HoSeO3F in P21/c, #14, 600 K by r²SCAN -> lattice thermal conductivity along the a axis within a single 100 nm grain 1.7 W/m-K, lattice thermal conductivity along the b axis within a single 100 nm grain 1.4 W/m-K, c-axis lattice thermal conductivity of a single 100 nm grain 1.4 W/m-K
zircon-type ThGeO4, 600 K by r²SCAN -> lattice thermal conductivity along the a axis within a single 100 nm grain 3.9 W/m-K, lattice thermal conductivity along the b axis within a single 100 nm grain 3.9 W/m-K, c-axis lattice thermal conductivity of a single 100 nm grain 4.2 W/m-K